Calculated properties

Compound	Space group	Functional	Volume [Å³ per atom]
monoclinic InTeAt	P2_1/c, No. 14	r2SCAN+rVV10	40.5
orthorhombic K2AgPbCl5 (potassium silver lead chloride)	Cmc2_1, No. 36	r2SCAN+rVV10	27.4
monoclinic Ca2N2At	C2/c, No. 15	r2SCAN meta-GGA	21.2
K2TlPdF6	C2/m	r2SCAN meta-GGA	17.7
orthorhombic intermetallic Sr2GaSn3	Pmm2, No. 25	r2SCAN meta-GGA	31.4
monoclinic intermetallic Sr8Ag2Zn	C2/m, No. 12	r2SCAN meta-GGA	40.4
cubic Nb3Ni2Si (niobium nickel silicide)	Fd-3m, No. 227	r2SCAN meta-GGA	14.4
rhombohedral Li4CeP2 (lithium cerium phosphide)	R-3m, No. 166	r2SCAN meta-GGA	16.7